DFT results

Calculations on paraelectric thiourea (CH4N2S) ([001] axis strained uniaxially by +2.4%) with HSE06+D3 yield an electron band mass of 1.29 m_0.
With DFT-HSE06, we obtain for Ta3Ca4NaO12 in Im-3m an electron band mass of 0.69 m_0.